| Formula | Symmetry | Case | Functional | Remark | Result |
|---|---|---|---|---|---|
| c-Si | - | zinc-boron pair (Zn_Si–B_Si), spin state with total moment 0 μB for defect charge -1 and 1 μB for defect charge -2 | DFT-HSE06 | the pair isn't bound at some charges; other motions may carry the capture; such barriers missed their lab check, and real ones can be far lower | activation barrier for capture of a hole at charge -2, Marcus model 0.30 eV |
| the gas-phase dissociative ionization e⁻ + AlCl2(dmae) → AlCl2 + dmae⁺ (rearranged) + 2 e⁻ | - | dmae: 2-dimethylaminoethoxo | ωB97M-V//ωB97X-D3(BJ) | not checked against measurements | E_th (thermochemical, 0 K) 11.04 eV |
| amorphous InGaZnO_x (In/Ga/Zn molar ratio 4/2/3) | - | Ga atom (bonded to 4 O at 1.81 to 1.87 Å) (the lower in coupling of 2 such), melt-quench model no. 1, without defects | r2SCAN with semicore states | such values missed their lab check; a learned potential made the glass; the sign means little, as η is near 1 | C_Q(⁷¹Ga) 13.9 MHz |
| alpha-Al2O3 | - | germanium-carbon pair (Ge_Al–C_O), C1 geometry, q = -1 | PBEsol at r2SCAN's lattice | - | length of the defect's C-Ge bond 1.770 Å |
| AlCl3 adsorbed on Mo(321) | - | - | detailed balance with unit sticking on r2SCAN+rVV10//rev-vdW-DF2 | the same calculation in rev-vdW-DF2 missed its lab check on binding energies; some starts fell apart, so it may be short-lived | log10(k_d/s⁻¹) for desorption at 200 °C -23.9; log10(k_d/s⁻¹) for desorption at 300 °C -16.9; log10(k_d/s⁻¹) for desorption at 400 °C -11.9 |
| amorphous SiO2 with 4.1 OH per nm² | - | etch step (*O)3SiF + HF(g) → (*O)2SiF2 + *OH (HF breaking the Si-O back bond, with a neighbouring group of the surface as the proton's relay), at a site where one Si atom starts bonded to F at 1.59, O at 1.60, O at 1.63, O at 1.63 Å, 1.45 nm² cell | ωB97M-V//r2SCAN+rVV10 | r2SCAN+rVV10 missed its lab check on barriers; one patch of a glass that a learned potential made; one site of one small amorphous model; the reference surface relaxed to a lower form; the surface is metastable, as it has a lower form | barrier height measured from the adsorbed state 1.66 eV; E_TS relative to the separated reactants 1.05 eV; activation energy of the reverse reaction 2.51 eV |
| amorphous HfO2 surface with OH at an areal density of 6.7 nm⁻² | - | C atom (in C3H7Cl2Si; bonded to 2 H and 2 C) of reacted Si(nPr)Cl3 (split into C3H7Cl2Si (on O) and Cl (on Hf)), surface concentration Γ = 0.84 nm⁻² | r2SCAN+rVV10 | one small patch, and a learned potential made the glass; other products may be lower | bond distance R(C–H) 1.09 Å; smallest bond length d(C–C) 1.52 Å; longest C–C bond length 1.53 Å; height along the surface normal, measured from the adsorbate-free slab's topmost heavy atom 4.4 Å |
| zinc-blende GaAs | F-43m | P on Ga's site, charge +2, no free-carrier scattering | HSE06 (partly with r2SCAN force constants) + T-matrix and Boltzmann transport | the same calculation in r2SCAN missed its lab check on dopants that give free carriers; the defect's scattering is probably a little low | lattice thermal conductivity (LTC) with 1 × 10^17 defects/cm^3 at T = 300 K 46.2 W m⁻¹ K⁻¹; lattice thermal conductivity at 300 K for a defect concentration of 1 × 10¹⁸ cm⁻³ 46.0 W m⁻¹ K⁻¹; k_L (300 K, defect conc. 1e19 cm⁻³) 44.2 W m⁻¹ K⁻¹; 300 K lattice thermal conductivity at a defect density of 1E20 cm-3 34.8 W m⁻¹ K⁻¹; phonon thermal conductivity at 300 K and a defect density of 1 × 10²¹ cm⁻³ 19.1 W m⁻¹ K⁻¹ |
| a-InGaZnO4 at a low density of 4.75 g/cm³ | - | In atom (bonded to 5 O; 3.56 Å from the defect) at an O vacancy holding two H (charge 0; as two H on metals; the missing O was bonded to 1 In, 1 Ga and 1 Zn; nearest metals Ga at 2.0 Å, Zn at 2.2 Å, In at 2.2 Å, Ga at 3.0 Å and Zn at 3.7 Å) | DFT-r2SCAN | such values missed their lab check, which had only other elements; a learned potential made the glass | ¹¹⁵In NQCC (C_Q) 363 MHz; electric field gradient asymmetry parameter 0.20 |
| lanthanum aluminum silicide (LaAlSi2) | P-3m1 | crystal structure from r2SCAN | LAK + Boltzmann transport with a constant mean free path | the same calculation in r2SCAN missed its lab check; so anisotropic that a polycrystal's value can lie far from the mean | low-field ordinary Hall constant at 295 K for a field applied along the a direction (positive if hole-like) -14.2 ×10⁻¹⁰ m³/C; ordinary part of the weak-field Hall coefficient at 295 K for H//c (R_H < 0 if electron-like) -12.4 ×10⁻¹⁰ m³/C; ordinary Hall coefficient R_0 in the weak-field limit at 295 K, averaged over directions (negative for electron-like carriers) -13.6 ×10⁻¹⁰ m³/C |
| a single Cu adatom on Ir(111) under 1.5% of biaxial compression | - | - | r2SCAN+rVV10 | - | nearest-neighbour distance to Ir at the saddle point for the most facile hop 2.42 Å; adatom height at the transition state of the easiest hop, relative to the clean surface's outermost atom 2.00 Å; atoms-in-molecules (AIM) charge at the saddle point of the minimum-barrier hop 0.31 e; abs(μ_spin) on the adatom (Hirshfeld, easiest-hop saddle) 0.00 μ_B |
| C | Fd-3m | constant hydrostatic P = 8 GPa, tension ∥ [100], other σ_ij relaxed, σ and ε referenced to the state under P alone | DFT-r2SCAN | - | volume change at 30% tensile strain 32.4 %; volume change at 32.5% tensile strain 36.0 %; volume change at 35% tensile strain 39.7 %; volume change at 37.5% tensile strain 43.5 %; volume change at 40% tensile strain 47.5 %; volume change at 42.5% tensile strain 51.0 % |
| aq. reaction yielding SiH3(NH2) + Si(OH)(OSiH3)2(OP(O)(OH)2) from H3PO4 + Si(OH)(OSiH3)2(NHSiH3) | - | in pure water, 1 M undissociated molecules, continuum solvation only | DLPNO-CCSD(T)/CBS//B3LYP-D4 plus ωB97M-V/SMD solvation | checked against only a few measurements | Gibbs free energy of reaction at 25 °C -31.7 kJ mol⁻¹ |
| the gas-phase dissociation PhCF3 → C7H5F2 (SMILES F[C](F)c1ccccc1) + F | - | parent molecule: trifluoromethylbenzene | ωB97M-V//ωB97X-D3(BJ) | not checked against measurements | bond dissociation energy at 0 K 5.09 eV |
| HfO2/nitrided-SiO2 gate stack on Si(001) | - | O atom (bonded to 4 Hf at 2.08 to 2.25 Å; 2.2 Å into the amorphous HfO2 from the SiO2/HfO2 interface nearest the channel's lower face) in a stack | r2SCAN ΔSCF on HSE06 geometries | atoms' shifts narrowly missed their lab check; one small model of the interface; a final state kept from drawing electrons into an empty level; includes this model's interface dipole | O 1s photoelectron peak shift in binding energy, zeroed at the mean line within the amorphous SiO2 film on the channel's upper side -0.68 eV |
| TiO2 (rutile phase, 8-f.u. supercell, 1 Ti replaced with Sn) | - | C2/m phase, (110) film, biaxial strain of -2% | DFT-PBEsol | not checked against measurements | strain energy with respect to the stress-free structure 37.3 meV per formula unit; mean biaxial stress (negative if compressive) -10.4 GPa |
| AlFI(ads) → AlF(ads) + I(ads) on Al-terminated Al3Ta(110) | - | - | rev-vdW-DF2 | the saddle has no imaginary mode on a rigid slab | breaking Al-I bond distance at the TS 4.87 Å; q_ads(TS), net Bader charge -0.98 e; ΔZPE‡ (forward) -0.02 eV |
| Nb2CP MAX phase | - | crystal structure from r2SCAN | HSE06 + Boltzmann transport with a constant mean free path | the same calculation in r2SCAN missed its lab check | low-field ordinary Hall constant at 295 K for a field applied along the a direction (positive if hole-like) -1.06 ×10⁻¹⁰ m³/C; ordinary part of the weak-field Hall coefficient at 295 K for H//c (R_H < 0 if electron-like) -1.18 ×10⁻¹⁰ m³/C; ordinary Hall coefficient R_0 in the weak-field limit at 295 K, averaged over directions (negative for electron-like carriers) -1.10 ×10⁻¹⁰ m³/C |
| unsupported (001) nanosheet comprising 2 cationic layers of orthorhombic Pca21-ZrO2 | - | polar c axis, 1 F⁻ adsorbed on the positive surface and 1 O replaced by F on the negative surface per 27 Å² cell, faces labeled by the as-cut polarization | r2SCAN+rVV10 | not checked against measurements; the film left that phase as it relaxed, and what it became depends on the search | average bond length d_avg of F coordinated to 2 metal atoms at the surface with negative polarization charge 2.14 Å; average Bader charge of 2-fold cation-coordinated fluorine at the negatively polarized surface -0.76 e; average bond length d_avg of O coordinated to 2 metal atoms at the surface with negative polarization charge 1.97 Å; average Bader charge of 2-fold cation-coordinated oxygen at the negatively polarized surface -1.20 e; average bond length d_avg of O coordinated to 3 metal atoms at the surface with negative polarization charge 2.12 Å; average Bader charge of 3-fold cation-coordinated oxygen at the negatively polarized surface -1.32 e |
| amorphous In-Ga-Zn oxide (In:Ga:Zn = 2:1:2) | - | In atom (bonded to 5 O; 3.31 Å from the defect) at interstitial H (charge -1; as H on metal; nearest metals In at 1.8 Å, In at 2.0 Å, In at 3.0 Å, Ga at 3.0 Å and Zn at 3.2 Å) | HSE06 on r2SCAN geometries | such values missed their lab check, which had only other elements; a learned potential made the glass; usually not the lowest form at this charge | ¹¹⁵In NQCC (C_Q) -188 MHz |
| the reaction SiFI* → SiF* + I* on Si-terminated MnP-type RhSi(011) (axes b < a < c) | - | - | harmonic transition-state theory on RPBE//rev-vdW-DF2 | - | log10 of the rate constant of the forward reaction in s⁻¹ at 200 °C 9.4; log10 of the rate constant of the forward reaction in s⁻¹ at 300 °C 10.0; log10 of the rate constant of the forward reaction in s⁻¹ at 400 °C 10.4; log10 k_b (s⁻¹ per site, unit coverages) at 300 °C 10.4 |
| V- and N-doped o-HfO2 (Pca2₁), V on 12.5% of cation sites and N on 6.25% of anion sites | - | unstressed, one Hf28V4O60N4 SQS, uniform polarization inversion, polar → tetragonal → reversed polar | DFT-r2SCAN | not checked against measurements; the tetragonal structure is distorted | ferroelectric switching barrier 82.5 meV per formula unit; energy offset of the reversed-polarization state from the starting state, without dopant migration 39.4 meV per formula unit; spontaneous polarization P_s (half the switched charge along c) 35.9 μC/cm² |
| amorphous InGaZnO_x (In/Ga/Zn molar ratio 3/1/1) | - | In atom (bonded to 6 O; 2.58 Å from the defect) at interstitial H (charge +1; as a hydroxyl; nearest metals In at 2.4 Å, In at 2.5 Å, In at 2.6 Å, Ga at 3.1 Å and In at 3.1 Å) | DFT-r2SCAN | not checked against measurements; a learned potential made the glass; without the cell's charged background, about 0.2 eV higher per unit of positive charge; with the core hole its sign may differ | initial-state ΔBE(In 1s) vs. the In mean in the defect-free film -0.04 eV; initial-state In 1s core-level binding energy shift relative to the same atom in the defect-free structure 0.38 eV |
| the reaction HBr* → Br* + H* on Si-terminated Mo5Si3(110) | - | - | optB88-vdW//rev-vdW-DF2 | not checked against measurements | surface reaction energy ΔE, each adsorbate in its own cell -2.01 eV |